| Formula | Symmetry | Functional | Result |
|---|---|---|---|
| PbCo2(HPO4)(PO4)(OH)·H2O | #11 | r2SCAN+U | minimum H–O interatomic distance 0.96 Å; minimum P–O interatomic distance 1.53 Å; minimum Co–O interatomic distance 2.00 Å; minimum Pb–O interatomic distance 2.39 Å |
| MgZrCoNi | F-43m | r2SCAN | minimum Mg–Co interatomic distance 2.70 Å; minimum Mg–Ni interatomic distance 2.70 Å; minimum Zr–Co interatomic distance 2.70 Å |